GaInN2 (space group P4/mmm)
functional: DFT (PBE)
enthalpy of formation: 0.27 eV per atom

tetragonal Mg₄SeTe₃ (space group P4̄m2)
functional: MACE-MPA-0 (machine-learned potential)
enthalpy of formation: -0.98 eV per atom